{"formula": "C2H8N4O3", "sg": "P2_1/c", "xc": "r2SCAN+D3(BJ)", "lowest optical phonon at the zone centre (negative if imaginary) [cm⁻¹]": 51.09}
{"formula": "InBr", "sg": "Cmcm", "case": "ε_biax = -4.5% in the (010) plane", "xc": "PET-OMAD-S+D3(BJ) (machine-learned potential)", "lowest optical phonon at the zone centre (negative if imaginary) [cm⁻¹]": 28.93}
{"formula": "Ag2CdS2", "sg": "P2_1/c", "xc": "r2SCAN", "lowest optical phonon at the zone centre (negative if imaginary) [cm⁻¹]": -25.46}
{"formula": "AlNbO4", "sg": "P2/c", "xc": "MACE-MPA-0 (machine-learned potential)", "lowest optical phonon at the zone centre (negative if imaginary) [cm⁻¹]": 137.4}
{"formula": "Ba2LuBiO6", "sg": "C2/m", "xc": "PBEsol", "lowest optical phonon at the zone centre (negative if imaginary) [cm⁻¹]": 47.45}
{"formula": "monoclinic benzene (C6H6)", "case": "at 1 GPa", "xc": "HSE06+D3", "lowest optical phonon at the zone centre (negative if imaginary) [cm⁻¹]": 57.77}
{"formula": "Hg2Mg3S4Se", "sg": "I-4m2", "xc": "r2SCAN", "lowest optical phonon at the zone centre (negative if imaginary) [cm⁻¹]": 25.09}
{"formula": "FeB2", "sg": "P6/mmm", "case": "on the lattice of TaB2", "xc": "PBEsol", "lowest optical phonon at the zone centre (negative if imaginary) [cm⁻¹]": 219.7}
{"formula": "CrFePt6", "sg": "P4/mmm", "xc": "PET-OMat-S (machine-learned potential)", "lowest optical phonon at the zone centre (negative if imaginary) [cm⁻¹]": 74.23}
{"formula": "RuW3Ni2Co2Al8", "sg": "Fmmm", "xc": "MACE-MPA-0 (machine-learned potential)", "remark": "doubtful: it relaxed to a cell whose proportions differ from the given one's by over 8%", "lowest optical phonon at the zone centre (negative if imaginary) [cm⁻¹]": -31.56}
{"formula": "Mg5Co6Al", "sg": "Immm", "xc": "PBEsol", "lowest optical phonon at the zone centre (negative if imaginary) [cm⁻¹]": -43.44}
{"formula": "Y5BSe4", "sg": "I4/m", "xc": "MACE-MPA-0 (machine-learned potential)", "lowest optical phonon at the zone centre (negative if imaginary) [cm⁻¹]": 65.67}
{"formula": "CaAg6Pb2", "sg": "P4/mmm", "xc": "PBEsol", "lowest optical phonon at the zone centre (negative if imaginary) [cm⁻¹]": 47.73}
{"formula": "LaPt3Ge", "sg": "P4mm", "xc": "r2SCAN", "lowest optical phonon at the zone centre (negative if imaginary) [cm⁻¹]": 58.11}
{"formula": "Hg3STe2", "sg": "Imm2", "xc": "vdW-DF2", "lowest optical phonon at the zone centre (negative if imaginary) [cm⁻¹]": 11.28}
{"formula": "Zn2InBi2", "sg": "I4/mmm", "xc": "PBEsol", "lowest optical phonon at the zone centre (negative if imaginary) [cm⁻¹]": 46.78}
{"formula": "VCr2AlB4", "sg": "Pmmm", "xc": "PBEsol", "lowest optical phonon at the zone centre (negative if imaginary) [cm⁻¹]": 222.5}
{"formula": "MgHgZnS3", "sg": "P3m1", "xc": "PET-MAD-S 1.6+D3(BJ) (machine-learned potential)", "lowest optical phonon at the zone centre (negative if imaginary) [cm⁻¹]": 18.83}
{"formula": "Sr2CaRhS6", "sg": "P2_1/c", "xc": "PET-OMat-S (machine-learned potential)", "lowest optical phonon at the zone centre (negative if imaginary) [cm⁻¹]": 48.48}
{"formula": "Rb2SI4", "sg": "I4/mmm", "xc": "AM05", "lowest optical phonon at the zone centre (negative if imaginary) [cm⁻¹]": 22.71}
{"formula": "Sr2PtGe", "sg": "R3m", "xc": "MACE-MPA-0 (machine-learned potential)", "lowest optical phonon at the zone centre (negative if imaginary) [cm⁻¹]": 66.37}
{"formula": "Ca3In2O6", "sg": "I4/mmm", "xc": "SevenNet-0 (machine-learned potential)", "lowest optical phonon at the zone centre (negative if imaginary) [cm⁻¹]": -158.3}
{"formula": "KZnSbBr2Cl4", "sg": "C2", "xc": "PET-OMat-S (machine-learned potential)", "lowest optical phonon at the zone centre (negative if imaginary) [cm⁻¹]": 24.87}
{"formula": "Ru9Pt", "sg": "P-6m2", "xc": "GFN1-xTB (tight binding)", "lowest optical phonon at the zone centre (negative if imaginary) [cm⁻¹]": 18.11}